Calculated properties

| Compound | Case | Method | Ge-Br distance at the transition state (a bond that the reaction forms) [Å] | Ge-H distance at the transition state (a bond that the reaction forms) [Å] | Bromine–hydrogen separation in the transition state for the bond that breaks [Å] | TS bond distance of the Ge–Ge bond cleaved in the reaction [Å] | Lower-bound value of the transition structure's imaginary frequency [cm⁻¹] |
|---|---|---|---|---|---|---|---|
| Ge(111), with one H on each top Ge atom | etch step (*Ge)3GeH + HBr(g) → (*Ge)2GeHBr + *GeH (HBr breaking the Ge-Ge back bond), 1.25 nm² cell | r²SCAN+rVV10 | 3.15 | 1.77 | 2.22 | 2.96 | 328 |